Relaxed structures from a DFT study of the gas-phase protolysis GeH(OH)3 + H2O → Ge(OH)4 + H2

They can include metastable forms and fragments. Learned potentials proposed many of the starting structures.

The reactants' complex (1 Ge, 6 H and 4 O atoms, singlet), relaxed in ωB97X-D3(BJ):
11
pbc="F F F"
O 0.561 1.063 0.603
H 0.283 1.55 1.387
Ge -0.797 0.79 -0.54
H -1.048 2.003 -1.427
O -0.342 -0.627 -1.455
H 0.32 -1.161 -0.973
O -2.256 0.54 0.427
H -2.347 -0.371 0.729
O 1.59 -1.528 0.393
H 1.516 -0.599 0.682
H 2.52 -1.659 0.173
